Computed values

The (110) surface of Sc3Ru2Ni (P4/mmm, #123) (slab thickness = 6.7 Å) was studied in vdW-DF-cx, where its calculated band gap equals 0.00 eV.
Within DFT-HSE06, the (11-20) surface of lithium hexafluoroplumbate(IV) (P-31m, #162) (slab thickness = 7.6 Å) is found to have an electron affinity of 7.06 eV.
Li replacing Zn in Ag3ZnIn3 (P6_3/mmc, #194) (1/4 substitution) was studied in DFT-r2SCAN, where its change in volume per atom equals -0.326 %.
The (010) surface of MgCu2O3 (Pmmn, #59) (slab thickness = 18.7 Å) was studied in LDA+U, where its work function equals 6.04 eV.
Pt replacing Au in rubidium tetrachloroaurate(III) (C2/c, #15) (1/6 substitution) was studied in DFT-r2SCAN, where its net spin moment of the cell equals 1 μB and its largest spin moment on one atom equals 0.512 μB.
Within DFT-PBEsol, Ge replacing Ga in SrCaPdGa (C2, #5) (1/7 substitution) is found to have a density of states within about 0.4 eV of the Fermi level of 0.631 states/eV per atom.
O substituting for N (site 3 of 8) in TaNbN2 (P3m1) (12.5% O) was studied in HSE12s, where its density of states within about 0.4 eV of the Fermi level equals 0.211 states/eV per atom.
Within DFT-PBEsol, Pt12GaPbAl2 (I4/mmm, #139) is found to have a formation energy of -0.48 eV per atom.
Within DFT (LDA), Mg2La2Bi2O (I4/mmm, #139) is found to have a density of states within about 0.4 eV of the Fermi level of 0.486 states/eV per atom.
Within DFT-r2SCAN, a neutral Tl self-interstitial in Tl3CoCl5 (I4/mcm, #140) (36 atoms/cell) is found to have a net spin moment of the cell of 11 μB and a largest spin moment on one atom of 2.429 μB.
A neutral Cu interstitial in CrAs2 (Pnn2) (36-atom cell) was studied in DFT-HSE06, where its calculated gap between filled and empty levels equals 0.000 eV.
K8CaSe9 (Cm, #8) (dopant pair: middle) was studied in DFT-r2SCAN (remark: doubtful), where its interaction energy of the pair (negative for attraction) equals -0.497 eV.
Within DFT-PBEsol, Sc6IrTeSe (P-62c, #190) is found to have a volume of 20.4 Å³ per atom.
The (11-20) surface of Ti3TaIn2C2 (P3m1, #156) (slab thickness = 6.2 Å) was studied in DFT-r2SCAN, where its calculated band gap equals 0.00 eV.
A neutral Al-on-Ti antisite (site 2 of 3) in Ti5TaAl2C4 (P-3m1) (48-atom cell, from the pure elements) was studied in r2SCAN+SOC (remark: doubtful: it includes the strain energy of another functional's geometry), where its formation energy equals 2.08 eV.
Within DFT-HSE06, Bi replacing Ge in Sc2Ge (P4/nmm, #129) (1/8 substitution) is found to have a substitution energy of 0.36 eV.
Within DFT-r2SCAN, HfPdGe (Pnma, #62) is found to have a bulk modulus of 168 GPa.
A sheet of ZrMo2Se4Te2 was studied in DFT-PBEsol (remark: doubtful), where its work function equals 4.85 eV.
A neutral missing Si atom (site 2 of 4) in NbW3Si8 (P4/mmm, #123) (48 atoms/cell) was studied in MS-B86bl, where its density of states within about 0.4 eV of the Fermi level equals 0.275 states/eV per atom.
Within DFT-r2SCAN, Au substituting for Cr in BaCrP2O7 (P-1) (1 in 4) is found to have a net spin moment of the cell of 11 μB and a largest spin moment on one atom of 3.344 μB.
Within HISS+SOC, the (110) surface of Ta3Cr (P4/mmm) (8.9 Å film) is found to have a density of states within about 0.2 eV of the Fermi level of 0.620 states/eV per atom.
Within DFT-HSE06, the (100) surface of Be2SnSiP4 (I-4) (5.2 Å film) is found to have an electron affinity of 4.44 eV.
The (100) surface of ZrCoPt2 (I4/mmm, #139) (slab thickness = 5.8 Å) was studied in SevenNet-l3i5 (machine-learned potential), where its surface energy equals 2.00 J/m².
Within DFT-HSE06, the (100) surface of Sc5AsSe5 (C2/m, #12) (slab thickness = 11.4 Å) is found to have a work function of 3.59 eV.